DFT results

Hf$_{3}$Pd$_{2}$ [I4/mmm, #139], no spin | DFT (r2SCAN) | formation energy per atom: -0.53 eV/atom
Ca$_{2}$BeN$_{2}$ [C2/m, #12] | hybrid DFT (HSE06) | calculated bandgap energy: 2.27 eV
GeTa4O12 [I-4] | PET-MAD, quasi-harmonic to first order (on a structure that the potential relaxed and DFT didn't) | average linear thermal expansion coefficient at 300 K (machine-learning potential): 2.2 ppm/K | average coefficient of linear thermal expansion between 300 and 1000 K from a machine-learned interatomic potential: 3.2 ppm/K | Grüneisen parameter γ at 300 K (MLIP): 0.38 | MLIP-predicted coefficient of thermal expansion α$_{a}$ at 300 K: 4.0 ppm/K | linear thermal expansion coefficient along the b axis at 300 K from a machine-learned potential: 4.0 ppm/K | linear thermal expansion coefficient α$_{c}$ at 300 K calculated with a machine learning interatomic potential: -1.5 ppm/K
NbFeAs [Pnma, #62] | DFT (r2SCAN) | largest local moment: 2.60 μB | saturation magnetization: 0.00 T | magnitude of the spin polarization at the Fermi level: 0.0 % | lowest energy among non-FM spin configurations, referenced to FM: -34 meV per magnetic atom
Mg$_{8}$Mn$_{2}$Si$_{5}$ [I4/m, #87] | r²SCAN+rVV10 | magnetization M: 0.00 μB/atom
Na2PtO3 [C2/c] | DFT-PBE | formation energy per atom: -1.01 eV/atom
Cu$_{8}$Ge$_{2}$S$_{9}$ [I$\bar{4}$m2, #119] | DFT (r2SCAN) | magnetization M: 0.00 μB/atom
Pd$_{4}$Zn$_{3}$Al [P4/mmm, #123] | DFT (r2SCAN) | modulus of rigidity: 50 GPa | Young's modulus: 136 GPa
Ba$_{2}$ThGeO$_{6}$ [Fm$\bar{3}$m, #225] | hybrid DFT (HSE06) | formation energy per atom: -2.85 eV/atom
Cr2S2BrCl [P3m1] | r²SCAN+rVV10 | V/N: 20.4 Å3/atom
Y(OH)F$_{2}$·H$_{2}$O [Pnma, #62] | evGW0 | calculated bandgap energy: 10.20 eV
Tl4BaSBr4 [I4/mmm] | hybrid DFT (HSE06) | calculated direct band gap: 2.82 eV
full-Heusler Co$_{2}$MnAl | DFT (r2SCAN) | calculated bandgap energy: 0.00 eV
cryolite-type Na$_{3}$CuF$_{6}$ | DFT (r2SCAN) (remark: the magnetic order is undecided) | magnetization M: 0.20 μB/atom
Hg$_{2}$NiWO$_{6}$ [R3, #146] | DFT (r2SCAN) | formation energy per atom: -1.17 eV/atom
Rb3GdF6 [P21/c], U: 5, valence: 3 | r²SCAN+U, with Gd³⁺ and U = 5 eV | r2SCAN+U energy of the highest occupied 4f state: -2.7 eV | position of the lowest unoccupied 4f level (r2SCAN+U): 9.3 eV
Li$_{2}$FeVO$_{4}$ [Cm, #8] | DFT (r2SCAN) | mass density: 4.43 g/cc | decomposition energy ΔE$_{d}$ (compound minus competing phases): 54 meV atom⁻¹
Mg$_{2}$SiS$_{4}$ [I$\bar{4}$2m, #121] | DFT-PBE | mass density: 2.03 g/cc | atomization energy per atom: 3.93 eV/atom
Li$_{3}$AgS$_{2}$ [I$\bar{4}$2d, #122] | r²SCANh | magnetization M: 0.00 μB/atom
RbLu$_{2}$TaO$_{6}$ [P2$_{1}$/m, #11] | r²SCAN+rVV10 | V/N: 13.3 Å3/atom
EuBe$_{3}$O$_{4}$ [P$\bar{6}$2c, #190] | DFT-PBE | calculated bandgap energy: 0.35 eV
VRu3PtBe3 [R-3m] | DFT (r2SCAN) | mass density: 10.33 g/cc | atomization energy per atom: 5.47 eV/atom | N(E$_{F}$): 0.57 per eV per atom
NaCuFe2S4 [Cm] | r²SCAN+rVV10 | mass density: 3.18 g/cc | atomization energy per atom: 4.08 eV/atom
TbMg6Ru [P4mm] | DFT (r2SCAN) | mass density: 3.89 g/cc | N(E$_{F}$): 0.41 per eV per atom